We ran r²SCAN on HSE06 geometries on a pair made of O substituting for C and a Si-site vacancy in 4H-SiC (4H polytype, charge -1, spin 1/2, on the hexagonal site of C and the quasi-cubic site of Si, about C1 symmetry, nucleus: Si with 4 C at 1.83 to 1.90 Å, 1.83 Å from the atom with the most spin) and found that its Voronoi spin population of the atom is 0.006 electrons.
We ran PBEsol on HSE06 geometries on the Se–vacancy pair in Si (charge -1, spin 1/2, about Cs symmetry, nucleus: Si with 4 Si at 2.36 Å, 4.08 Å from the atom with the most spin, mean of 2 alike) (remark: not a gapped ground state in this method; sensitive to the k-mesh) and found that its Voronoi spin population of the atom is 0.014 electrons.
We ran r²SCAN on HSE06 geometries on an oxygen–silicon divacancy in α-quartz SiO₂ (P3₂21, No. 154) (charge +1, spin 1/2, about C1 symmetry, nucleus: Si with 4 O at 1.60 to 1.64 Å, 4.33 Å from the atom with the most spin) (remark: this charge is never the stable one) and found that its Voronoi spin population of the atom is -0.001 electrons.
We ran r²SCAN on HSE06 geometries on a hafnium–oxygen divacancy in monoclinic HfO₂ (P2₁/c, No. 14) (charge -3, spin 1/2, on the O site with 3 Hf at a mean 2.08 Å, about C1 symmetry, nucleus: Hf with 7 O at 2.05 to 2.25 Å, 3.37 Å from the atom with the most spin) and found that its Voronoi spin population of the atom is 0.010 electrons.
We ran HSE on Zr on Si's site in beta-Si3N4 (P63/m) (charge -1, spin 1/2, about Cs symmetry, nucleus: Zr with 5 N at 2.02 to 2.70 Å, part of the defect and with the most spin) and found that its Voronoi spin population of the atom is 0.490 electrons, its integrated s spin density inside the atomic PAW sphere is 0.037 electrons, its l = 1 component of the spin population in the atom's PAW sphere is 0.002 electrons, its d contribution to the site's PAW-sphere spin magnetisation is 0.330 electrons and its f-projected spin magnetization within the atom's PAW sphere is 0.001 electrons.